First-principles data

We ran r2SCAN meta-GGA on a Ga atom (bonded to 5 O at 1.88 to 2.15 Å) in amorphous multicomponent oxide with In, Ga and Zn cations in a mole ratio of 1:1:2 (no defects, quench #3) (remark: such values missed their lab check; a learned potential made the glass) and found that its quadrupole coupling C_Q of ⁷¹Ga is -26.7 MHz and its field-gradient asymmetry η is 0.53.
When a Ga atom (bonded to 4 O at 1.84 to 1.92 Å) in amorphous multicomponent oxide with In, Ga and Zn cations in a mole ratio of 2:2:1 (no defects, quench #7) is calculated with r²SCAN with semicore states (remark: such values missed their lab check; a learned potential made the glass), the quadrupole coupling C_Q of ⁷¹Ga is -18.6 MHz.
We ran LAK on r²SCAN geometries on a Ga atom (bonded to 4 O at 1.86 to 1.90 Å) (the higher in coupling of 2 such) in Ga$_{2}$O$_{3}$ with an amorphous structure (no defects, quench #3) (remark: such values missed their lab check; a learned potential made the glass) and found that its quadrupole coupling C_Q of ⁷¹Ga is 18.9 MHz.
When a Ga atom (bonded to 4 O; 3.27 Å from the defect) at interstitial H (charge +1; as a hydroxyl; nearest metals Zn at 2.3 Å, Ga at 2.4 Å, Ga at 2.8 Å, Zn at 3.0 Å and Zn at 3.1 Å) in Ga-Zn-O in the amorphous phase (Ga:Zn at. ratio 1:2) is calculated with r2SCAN meta-GGA (remark: such values missed their lab check; a learned potential made the glass; includes a lasting rearrangement of the glass), the quadrupole coupling C_Q of ⁷¹Ga is -20.3 MHz and the field-gradient asymmetry η is 0.51.
When a Ga atom (bonded to 4 O; 3.53 Å from the defect) at interstitial H (charge +1; as a hydroxyl; nearest metals In at 2.6 Å, In at 2.6 Å, Zn at 2.8 Å, In at 2.8 Å and Zn at 3.0 Å) in amorphous InGaZnO4 of low density (4.75 g/cm³) is calculated with HSE06 on r²SCAN geometries (remark: such values missed their lab check; a learned potential made the glass; the sign means little, as η is near 1), the quadrupole coupling C_Q of ⁷¹Ga is -12.4 MHz.
When a Ga atom (neighbours O at 1.87, 1.90, 1.94 and 2.08 Å; H at 1.69 Å; nearest metal Ga at 2.85 Å; 1.69 Å from the defect) at interstitial H (charge -1; as H on metal; nearest metals Ga at 1.7 Å, Ga at 1.8 Å, Ga at 3.2 Å, Ga at 3.3 Å and Ga at 3.6 Å) in Ga-Zn-O in the amorphous phase (Ga:Zn at. ratio 2:1) is calculated with r2SCAN meta-GGA (remark: such values missed their lab check; a learned potential made the glass; usually not the lowest form at this charge; includes a lasting rearrangement of the glass), the quadrupole coupling C_Q of ⁷¹Ga is -11.6 MHz and the field-gradient asymmetry η is 0.68.
We ran r2SCAN meta-GGA on a Ga atom (bonded to 5 O at 1.88 to 2.02 Å) in In-Ga-O in the amorphous phase (In:Ga at. ratio 2:1) (no defects, quench #2) (remark: such values missed their lab check; a learned potential made the glass; the sign means little, as η is near 1) and found that its quadrupole coupling C_Q of ⁷¹Ga is 7.0 MHz and its field-gradient asymmetry η is 0.96.
We ran HSE06 on r²SCAN geometries on a Ga atom (bonded to 4 O; 3.57 Å from the defect) at an O vacancy (charge 0; the missing O was bonded to 2 In and 1 Ga; nearest metals In at 1.6 Å, In at 1.8 Å, Ga at 2.2 Å, Ga at 3.6 Å and Ga at 3.7 Å) in In-Ga-O in the amorphous phase (In:Ga at. ratio 1:1) (remark: such values missed their lab check; a learned potential made the glass) and found that its quadrupole coupling C_Q of ⁷¹Ga is 8.2 MHz.